single N atom adsorbed on the fcc Cu(100) surface in each periodic cell, 102 Å² surface cell | r2SCAN | d(Cu–N), mean over bonds between added atoms and substrate 1.96 Å